V₆Mn₄CoPd in I4/mmm, tetragonal by DFT (PBEsol) => net moment 0.09 μB per atom
NaBa2SbO in P4/mmm by DFT (PBEsol) => shear modulus (Hill average) 29.59 GPa, Young's modulus (Hill average) 72.38 GPa, elastic constant C11 88.75 GPa, elastic constant C12 24.64 GPa, elastic constant C13 24.45 GPa, elastic constant C33 69.96 GPa
AgNiZn2 in P4/mmm by hybrid DFT (HSE06) => calculated band gap 0.00 eV
Mg₃ZnO₄ in P4/mmm, tetragonal, -4.5% uniaxial strain along [100] by B1WC => calculated smallest direct gap 5.043 eV
Ta₄AuC₂S in P6̄m2, hexagonal by OFR2 (remark: doubtful: it includes the strain energy of another functional's geometry) => energy of formation -0.66 eV per atom
CsRbAs₂F₈ in C2, monoclinic by DFT (PBEsol) => shear modulus (Hill average) 4.24 GPa, Young's modulus (Hill average) 11.60 GPa, highest zone-centre vibration of the computed cell 625.4 cm⁻¹, energy of mixing from CsAsF4 and RbAsF4 in the C2 structure 0.114 meV/atom, Poisson's ratio (Hill average) 0.368, longitudinal speed of sound in a polycrystal 2.377 km/s
Sc₂AlF₉ in P3̄m1, trigonal, -2.4% biaxial strain in the (0001) plane by PET-MAD-S 1.6 (machine-learned potential) => energy relative to the unstrained cell 6.041 meV/atom, mean in-plane stress, positive in tension -2.785 GPa
InAlN2 in R-3m, +1.6% biaxial strain in the (11-20) plane, other dimensions held by DFT (r2SCAN) => mean distance to the nearest neighbour 2.154 Å, shortest distance from N to its first shell of neighbours 2.100 Å, longest distance from N to its first shell of neighbours 2.315 Å